{"formula": "Al2GaCo", "sg": "Cmcm", "xc": "r2SCAN", "bulk modulus [GPa]": 121}
{"formula": "TaYN2O", "sg": "Ima2", "xc": "MACE-MPA-0 (machine-learned potential)", "bulk modulus [GPa]": 191}
{"formula": "Ga4NP2As", "sg": "Pm", "xc": "PET-OMAD-S (machine-learned potential)", "bulk modulus [GPa]": 87}
{"formula": "MgTe", "sg": "F-43m", "xc": "PBEsol", "bulk modulus [GPa]": 37}
{"formula": "Ba2VO4", "sg": "I4/mmm", "xc": "PET-OMat-S (machine-learned potential)", "bulk modulus [GPa]": 89}
{"formula": "AgAl2Te4", "sg": "P-42m", "xc": "PBEsol", "bulk modulus [GPa]": 33}
{"formula": "Sn7S2Se2Te3", "sg": "R-3m", "xc": "MACE-MPA-0 (machine-learned potential)", "bulk modulus [GPa]": 44}
{"formula": "SnSi6C3Ge4", "sg": "R3m", "xc": "PET-MAD-S 1.6 (machine-learned potential)", "bulk modulus [GPa]": 105}
{"formula": "ordered In0.2Al0.8P0.8Sb0.2", "sg": "Imm2", "xc": "SevenNet-l3i5 (machine-learned potential)", "bulk modulus [GPa]": 66}
{"formula": "V2CrCN2", "sg": "I4/mmm", "xc": "PBEsol", "remark": "not the ground state", "bulk modulus [GPa]": 277}
{"formula": "AuY3", "sg": "Cmcm", "xc": "MACE-MPA-0 (machine-learned potential)", "bulk modulus [GPa]": 46}
{"formula": "TeSbCl", "sg": "P3m1", "xc": "MACE-MPA-0+D3(BJ) (machine-learned potential)", "bulk modulus [GPa]": 21}
{"formula": "HgCu2SiS2TeSe", "sg": "P1", "xc": "PET-OMAD-S (machine-learned potential)", "bulk modulus [GPa]": 67}
{"formula": "Sn3ZrSSe7", "sg": "P3m1", "xc": "rVV10", "bulk modulus [GPa]": 35}
{"formula": "Al4B2As5Sb", "sg": "P3m1", "xc": "PBEsol", "bulk modulus [GPa]": 77}
{"formula": "ordered Mg0.25Hg0.5Zn0.25Te", "sg": "I-4", "case": "in the unit cell of CdHg2ZnTe4", "xc": "MACE-MPA-0 (machine-learned potential)", "bulk modulus [GPa]": 35}